First-principles data

| crystal | symmetry | case | theory | remark | result |
|---|---|---|---|---|---|
| Ag₁₃In₃ | Amm2, orthorhombic | neutral vacancy on the silver sublattice (VAg) (site 5 of 7), supercell size: 32 atoms | HSE06 | - | electronic density of states near the Fermi level (within about 0.4 eV) 0.236 states/eV per atom |
| Ba₂IrO₃ | Immm, orthorhombic | (001) surface, 13.3 Å slab | HSE03 | - | electron work function 1.73 eV |
| rock salt lanthanum antimonide | Fm3̄m, cubic | neutral hydrogen interstitial (Hᵢ), supercell size: 32 atoms | r2SCAN+SOC | - | electronic density of states near the Fermi level (within about 0.4 eV) 0.250 states/eV per atom |
| LaOs2B2 | Fddd | C substituting for B, 1 in 12 | PBEsol | - | electronic density of states near the Fermi level (within about 0.4 eV) 0.394 states/eV per atom |
| Ag4Cu | P4/nmm | (100) surface, 7.1 Å film | HSE12 | - | calculated band gap 0.00 eV |
| Co₄CuGa₅ | P4/mmm, tetragonal | (110) surface, 4.0 Å slab | r²SCAN | - | magnetic moment per atom 0.64 Bohr magnetons per atom |
| Ag₂InSe₂S | Cc, monoclinic | (010) surface, 18.7 Å slab | SCAN+rVV10 | - | electronic density of states near the Fermi level (within about 0.2 eV) 0.620 states/eV per atom |
| Fe₂Ga₃ | P3̄m1, trigonal | (0001) surface, 4.9 Å slab | HSE06 | - | electronic density of states near the Fermi level (within about 0.2 eV) 0.352 states/eV per atom; spin polarization near EF -18.75 %; maximum spin magnetic moment on a single atom 2.678 μ_B |
| La₂FeZnO₆ | R3̄, rhombohedral | neutral vacancy on the oxygen sublattice (VO), supercell size: 40 atoms | HSE06 | doubtful: the run may have ended in a false, metastable or unconverged electronic or spin state | total magnetic moment per cell 8 μ_B; maximum spin magnetic moment on a single atom 3.349 μ_B |
| chromium antimony trisulfide | Pnma, orthorhombic | (001) surface, 18.8 Å slab | r²SCAN | - | electron affinity (EA) 4.30 eV |
| CaMg₁₄Hf | P6̄m2, hexagonal | tin atom occupying a magnesium lattice site (SnMg) (next to 2 Ca and 10 Mg), 1/28 substitution | r²SCAN | - | substitution energy -0.89 eV |
| TaPt₂ | Pnma, orthorhombic | (001) surface, 12.8 Å slab | r2SCAN+D3(BJ) | - | electronic density of states near the Fermi level (within about 0.2 eV) 0.468 states/eV per atom |
| Hf₃Co | Cmcm, orthorhombic | neutral vacancy on the hafnium sublattice (VHf) (14-fold site), 24-site supercell, μ_Co at the Co-rich limit | LDA | doubtful: it includes the strain energy of another functional's geometry | formation enthalpy 2.89 eV |
| La2FeSnO6 | R-3 | (11-20) surface, 11.6 Å film | HSE06 | not the ground state | calculated band gap 2.62 eV |
| BaRu2O8 | C2/m | (110) surface, 4.7 Å film | PBEsol | - | magnetic moment per atom 0.18 Bohr magnetons per atom |
| In2Si2O7 | C2/m | Na substituting for In, 1 in 6 | PBEsol | - | total magnetic moment per cell 1.999 μ_B; maximum spin magnetic moment on a single atom 0.242 μ_B |
| Cs₂SiH₂F₄ | C2/m, monoclinic | - | SevenNet-l3i5 (machine-learned potential) | - | mean atomic volume 19.2 Å3/atom |
| W₂VReS₈ | Pmm2, orthorhombic | neutral vanadium antisite on the tungsten site (site 1 of 2), supercell size: 24 atoms | HSE06+D3(BJ) | - | calculated largest Eg near the Fermi energy 0.506 eV; calculated ε(lowest unoccupied) − ε(highest occupied) 0.000 eV |
| eta-Ti₄Cu₂O | - | germanium atom occupying a copper lattice site (GeCu), 1/8 substitution | r2SCAN+D3(BJ) | - | electronic density of states near the Fermi level (within about 0.4 eV) 0.678 states/eV per atom; spin polarization near EF -16.03 %; total magnetic moment per cell 5.458 μ_B; maximum spin magnetic moment on a single atom 0.459 μ_B |
| SrCuBiS₃ | P2₁/m, monoclinic | (001) surface, 8.4 Å slab | HLE16 | - | valence band maximum below the vacuum level 6.10 eV |
| Sc₃O | P6₃/mcm, hexagonal | neutral carbon interstitial (Cᵢ), supercell size: 24 atoms | AM05 | - | electronic density of states near the Fermi level (within about 0.4 eV) 1.050 states/eV per atom |
| ordered CdS₀.₆Se₀.₄ | C2, monoclinic | copper atom occupying a cadmium lattice site (CuCd) (site 1 of 3), 1/15 substitution | r²SCAN | - | calculated largest Eg near the Fermi energy 0.894 eV; calculated ε(lowest unoccupied) − ε(highest occupied) 0.000 eV |
| geikielite (magnesium titanate) | - | carbon atom occupying an oxygen lattice site (CO), 1/24 substitution | HSE06 | - | lattice parameter a 5.061 Å; length of lattice vector c 14.00 Å; ⟨d⟩ from the doped site to its 4 NNs 2.157 Å; change in cell volume per atom 1.447 % |
| TiTaNbRu₃ | P4mm, tetragonal | (110) surface, 8.6 Å slab | PBEsol | doubtful | electronic density of states near the Fermi level (within about 0.2 eV) 0.876 states/eV per atom |